* (110) SrTiO3/SrHfO3 perovskite SL, stacking 2/2, all stresses relaxed, Pc structure, pc axes a ≤ b, single-domain state at 0 K, cell shape and size fixed: DFT-LDA (remark: the same calculation in r2SCAN+rVV10 missed its lab check; the cell is polar, so this may be a frozen ferroelectric's response; omits the quantum motion that keeps real SrTiO3 non-polar) smallest principal value of the zero-frequency dielectric tensor 32.2, middle eigenvalue of ε_static 52.6, largest principal zero-frequency dielectric constant 61.1
* perovskite BaZrO3 with 1 In for Zr and 1 Nb for Zr in 8 formula units, lowest arrangement found, stress-free, space group P-1, pseudocubic axes a ≤ b ≤ c, single domain at 0 K and fixed strain: DFT-LDA (remark: the same calculation in r2SCAN+rVV10 missed its lab check; its symmetry isn't settled) smallest principal value of the zero-frequency dielectric tensor 45.5, middle eigenvalue of ε_static 57.3, largest principal zero-frequency dielectric constant 62.5
* 16-formula-unit anatase TiO2 cell containing 1 Bi_Ti and 1 F_O, most stable of the configurations tested, unstressed P1 structure, axes as in ideal anatase with a ≤ b, single-domain constant-strain values at 0 K: r²SCAN+rVV10 with PBEsol's Born charges and ε∞ (remark: this method missed its lab check; functionals give different space groups; the cell is polar, so this may be a frozen ferroelectric's response) smallest principal value of the zero-frequency dielectric tensor 28.5, middle eigenvalue of ε_static 49.1, largest principal zero-frequency dielectric constant 64.6
* perovskite BaZrO3 with 2 N for O and 1 O vacancy in 8 formula units, lowest arrangement found, stress-free, space group P1, pseudocubic axes a ≤ b ≤ c, single domain at 0 K and fixed strain: DFT-LDA (remark: the same calculation in r2SCAN+rVV10 missed its lab check; functionals disagree on whether it's polar; the cell is polar, so this may be a frozen ferroelectric's response) smallest principal value of the zero-frequency dielectric tensor 40.7, middle eigenvalue of ε_static 41.4, largest principal zero-frequency dielectric constant 43.4